| Compound | Space group | System | Method | Remark | Result |
|---|---|---|---|---|---|
| NaLaZr2O6 | P4/mmm, tetragonal | at 6 GPa | revPBE | - | theoretical smallest direct gap 3.414 eV |
| Cs2Ge2Cl3I3 | P-4m2 | - | PBE | without LO-TO splitting | highest zone-center phonon 154 cm⁻¹ |